DFT results

compound & symmetry & system & theory & remark & A(¹³C) principal value (smallest in magnitude) [MHz] & ¹³C hyperfine tensor eigenvalue with the second-largest absolute value [MHz] & largest-magnitude principal value of the ¹³C hyperfine tensor [MHz] & core spin-polarisation contribution to the ¹³C Fermi contact term [MHz] \\
\hline
4H-SiC & P63mc & interstitial Si, 4H polytype, charge +3, spin 1/2, about C3v symmetry, nucleus: C with 4 Si at 1.89 to 1.91 Å, 2.68 Å from the atom with the most spin, mean of 3 alike & HSE06 & this charge is never the stable one & 16.3 & 16.8 & 28.5 & -3.25 \\
C (carbon) & Fd$\bar{3}$m, cubic & nitrogen–hydrogen complex (N$_{C}$–H$_{i}$), charge +1, spin 1/2, about C3v symmetry, nucleus: C with 4 C at 1.48 to 1.55 Å, 1.48 Å from the atom with the most spin, mean of 3 alike & HSE06 & - & -14.5 & -19.8 & -21.6 & 0.68 \\
diamond cubic elemental silicon & Fd$\bar{3}$m, cubic & carbon–nitrogen complex (C$_{i}$–N$_{i}$), charge 0, spin 1/2, about Cs symmetry, nucleus: C with 3 Si at 1.79 to 1.84 Å, part of the defect and with the most spin & HSE06 & - & 1.39 & 2.49 & 149 & -57.8 \\
monoclinic hafnium(IV) oxide & P2$_{1}$/c, monoclinic & carbon–silicon complex (CO–SiHf), charge +3, spin 1/2, on the O site with 3 Hf at a mean 2.08 Å, about C1 symmetry, nucleus: C with 2 O at 1.33 to 1.38 Å, 1 Si at 1.84 Å and 1 Hf at 2.71 Å, part of the defect and with the most spin & HSE06 & - & 65.8 & 66.8 & 232 & -60.9 \\
β-trisilicon tetranitride & P6$_{3}$/m, hexagonal & carbon–germanium complex (CN–GeSi), charge 0, spin 1/2, on the N site with 3 Si at a mean 1.73 Å, about Cs symmetry, nucleus: C with 2 Si at 1.80 Å and 1 Ge at 1.86 Å, part of the defect and with the most spin & HSE06 & - & -3.16 & -4.01 & 198 & -77.3 \\
α-aluminum(III) oxide & R$\bar{3}$c, rhombohedral & carbon–nitrogen complex (CO–NO), charge 0, spin 1/2, about C1 symmetry, nucleus: C with 1 N at 1.54 Å and 3 Al at 1.94 to 2.04 Å, part of the defect and with the most spin & HSE06 & - & -11.3 & -12.8 & 172 & -69.2 \\